BeZn2CdTe4 [P-42m] | GGA-PBEsol | hole mass (harmonic mean over directions) 0.222 m_e | shear modulus (Hill average) 23.04 GPa | Young's modulus (Hill average) 59.89 GPa | elastic constant C11 71.16 GPa | elastic constant C12 40.04 GPa
CsNaH2 [R3m] | HSE (remark: doubtful) | hole mass (harmonic mean over directions) 0.882 m_e
hexagonal LuAlCO [P6_3mc] | GGA-PBEsol | hole mass (harmonic mean over directions) 0.574 m_e | shear modulus (Hill average) 113.1 GPa | Young's modulus (Hill average) 277.9 GPa | elastic constant C11 323.1 GPa | elastic constant C12 77.88 GPa
hexagonal RbZnSb [P6_3/mmc] | GGA-PBEsol | hole mass (harmonic mean over directions) 0.083 m_e | shear modulus (Hill average) 19.34 GPa | Young's modulus (Hill average) 47.26 GPa | elastic constant C11 82.55 GPa | elastic constant C12 25.74 GPa
orthorhombic BeZnTeSe [Pmc2_1] | GGA-PBEsol | hole mass (harmonic mean over directions) 0.367 m_e | shear modulus (Hill average) 33.81 GPa | Young's modulus (Hill average) 85.77 GPa | highest zone-centre vibration of the computed cell 479.6 cm⁻¹ | energy of mixing from BeZnTe2 and BeZnSe2 in the Pmc21 structure 37.43 meV/atom | Poisson's ratio (Hill average) 0.268
tetragonal BaGeF4 [P4/mmm] | r²SCAN | hole mass (harmonic mean over directions) 2.208 m_e
orthorhombic BaMgS2 [Cmcm] | GLLB-SC | hole mass (harmonic mean over directions) 0.835 m_e
HgZn3Te4 [Cm] | WC | hole mass (harmonic mean over directions) 0.199 m_e
orthorhombic YTeI [Pmmn] | r2SCAN+rVV10 (remark: doubtful) | hole mass (harmonic mean over directions) 0.456 m_e
half-Heusler TiNiSi | GGA-PBEsol | hole mass (harmonic mean over directions) 1.143 m_e | shear modulus (Hill average) 100.1 GPa | Young's modulus (Hill average) 251.2 GPa | elastic constant C11 288.4 GPa | elastic constant C12 111.5 GPa
monoclinic Ac4N2Se3 [C2/m] | TASK (remark: doubtful) | hole mass (harmonic mean over directions) 1.388 m_e
monoclinic BiSb3Se4Te2 [Pm] | r2SCAN+D3(BJ) | hole mass (harmonic mean over directions) 0.320 m_e